Calculated properties

1. ZrMoCr2C2 (P4mm): r2SCAN electronic DOS in a window of about ±0.4 eV centered on the Fermi energy 0.586 states/eV per atom, Hill-averaged shear modulus G_H 145.3 GPa, Hill-averaged Young's modulus 365.9 GPa, elastic constant C11 418.0 GPa, elastic constant C12 216.5 GPa, elastic constant C13 129.4 GPa
2. Co2Ni2GeSi3 (#6): r2SCAN electronic DOS in a window of about ±0.4 eV centered on the Fermi energy 0.317 states/eV per atom
3. ScZr9In2 (#123): PBEsol electronic DOS in a window of about ±0.4 eV centered on the Fermi energy 1.096 states/eV per atom
4. InAlBSb3 (#44): LDA electronic DOS in a window of about ±0.4 eV centered on the Fermi energy 0.112 states/eV per atom
5. HfTe3 (P21/m): rVV10 electronic DOS in a window of about ±0.4 eV centered on the Fermi energy 0.360 states/eV per atom
6. MgRhIn2 (#63), neutral Mg-on-Rh antisite, supercell size: 24 atoms: r2SCAN electronic DOS in a window of about ±0.4 eV centered on the Fermi energy 0.376 states/eV per atom
7. PtNi2Cu3Al6 (#42), Au on the Cu site (next to 8 Al, 4 Cu and 2 Ni), 1 of 6 replaced: PBEsol electronic DOS in a window of about ±0.4 eV centered on the Fermi energy 0.246 states/eV per atom
8. Ba2Al4Si3Ge (#21), Sn on the Si site (5-fold site), 1 of 9 replaced: r2SCAN electronic DOS in a window of about ±0.4 eV centered on the Fermi energy 0.305 states/eV per atom
9. CV2 (#164), S on the C site, 1 of 9 replaced: r2SCAN electronic DOS in a window of about ±0.4 eV centered on the Fermi energy 0.563 states/eV per atom
10. Heusler MnCo2Sn, Mg on the Mn site, 1 of 8 replaced: r2SCAN electronic DOS in a window of about ±0.4 eV centered on the Fermi energy 0.589 states/eV per atom, spin polarization near E_F -7.30 %, M_tot per cell 37.57 Bohr magnetons, maximum atom-resolved spin moment 3.514 Bohr magnetons
11. TiTaNb2C3 (#160): PBEsol electronic DOS in a window of about ±0.4 eV centered on the Fermi energy 0.460 states/eV per atom
12. W2VMoS2Te5Se (P1): rev-vdW-DF2 electronic DOS in a window of about ±0.4 eV centered on the Fermi energy 0.467 states/eV per atom, mixing energy relative to W2Mo2S2Te5Se and W2V2S2Te5Se in the Cm structure 4.366 meV atom⁻¹
13. Magnéli phase Ti6O11 (#2), F on the O site (site 1 of 11), 1 of 22 replaced: r²SCAN+D3(BJ)-ATM electronic DOS in a window of about ±0.4 eV centered on the Fermi energy 0.417 states/eV per atom, spin polarization near E_F 63.88 %, M_tot per cell 5 Bohr magnetons, maximum atom-resolved spin moment 0.484 Bohr magnetons
14. RuNiGaAl (#47), Sn on the Al site, 1 of 8 replaced: PBEsol electronic DOS in a window of about ±0.4 eV centered on the Fermi energy 0.372 states/eV per atom
15. YbNiAl (#157): GAM electronic DOS in a window of about ±0.4 eV centered on the Fermi energy 0.583 states/eV per atom
16. Ti2RhCo5 (#139): r2SCAN electronic DOS in a window of about ±0.4 eV centered on the Fermi energy 1.143 states/eV per atom
17. MgAgSe2O6 (C2/m), Bi substituting for Se, 1 in 6: AM05 (remark: doubtful: the average over energy may be far from the value at the Fermi level itself, and can even change the other way) electronic DOS in a window of about ±0.4 eV centered on the Fermi energy 0.291 states/eV per atom
18. TaFe4Zn (F-43m), neutral N interstitial, 24-atom cell: OFR2 electronic DOS in a window of about ±0.4 eV centered on the Fermi energy 0.699 states/eV per atom, spin polarization near E_F -6.41 %, M_tot per cell 24 Bohr magnetons, maximum atom-resolved spin moment 1.975 Bohr magnetons
19. HfFe2Ni3 (Imm2): LDA electronic DOS in a window of about ±0.4 eV centered on the Fermi energy 1.013 states/eV per atom, spin polarization near E_F -46.37 %, maximum atom-resolved spin moment 2.158 Bohr magnetons
20. Rh5Te8 (#164): LDA electronic DOS in a window of about ±0.4 eV centered on the Fermi energy 0.584 states/eV per atom
21. Sr3TiAl2O9 (#164): r2SCAN (remark: doubtful: the average over energy may be far from the value at the Fermi level itself, and can even change the other way) electronic DOS in a window of about ±0.4 eV centered on the Fermi energy 0.537 states/eV per atom
22. alpha-magnesium silver antimonide, Te on the Sb site, 1 of 8 replaced: r2SCAN electronic DOS in a window of about ±0.4 eV centered on the Fermi energy 0.153 states/eV per atom
23. MnPt5P (#123), neutral N interstitial, supercell size: 28 atoms: LAK electronic DOS in a window of about ±0.4 eV centered on the Fermi energy 0.350 states/eV per atom, spin polarization near E_F 5.29 %, M_tot per cell 18.58 Bohr magnetons, maximum atom-resolved spin moment 4.179 Bohr magnetons
24. Zr3Ir2NiZn2Ga (#8), Sc on the Zr site (site 1 of 2), 1 of 9 replaced: r2SCAN electronic DOS in a window of about ±0.4 eV centered on the Fermi energy 0.623 states/eV per atom
25. Ti6Pt7Al16 (#225), Hf on the Ti site, 1 of 6 replaced: rMS-RPBEl electronic DOS in a window of about ±0.4 eV centered on the Fermi energy 0.294 states/eV per atom
26. Mn2Co3Si (#65): PBEsol electronic DOS in a window of about ±0.4 eV centered on the Fermi energy 0.569 states/eV per atom, spin polarization near E_F 71.62 %, maximum atom-resolved spin moment 2.997 Bohr magnetons
27. TiCo4Pt (#216), Ir on the Co site, 1 of 16 replaced: LDA electronic DOS in a window of about ±0.4 eV centered on the Fermi energy 1.441 states/eV per atom, spin polarization near E_F -53.74 %, M_tot per cell 19.94 Bohr magnetons, maximum atom-resolved spin moment 1.373 Bohr magnetons
28. Mg3AuZn2 (#123): r2SCAN electronic DOS in a window of about ±0.4 eV centered on the Fermi energy 0.270 states/eV per atom
29. Pt3Si (#12), Ir on the Pt site (site 2 of 3), 1 of 24 replaced: r²SCAN+SOC electronic DOS in a window of about ±0.4 eV centered on the Fermi energy 0.357 states/eV per atom
30. B3N2As (P3m1): LDA electronic DOS in a window of about ±0.4 eV centered on the Fermi energy 0.081 states/eV per atom
31. LiSr3Ru2O9 (#147), neutral H interstitial, supercell size: 45 atoms: HSE06 (remark: doubtful: the cells may be in different spin or electronic states, so their differences needn't come from the stated change) electronic DOS in a window of about ±0.4 eV centered on the Fermi energy 0.254 states/eV per atom
32. NbVF6 (#225): PBEsol (remark: not the ground state) electronic DOS in a window of about ±0.4 eV centered on the Fermi energy 0.695 states/eV per atom, spin polarization near E_F -36.11 %, maximum atom-resolved spin moment 2.052 Bohr magnetons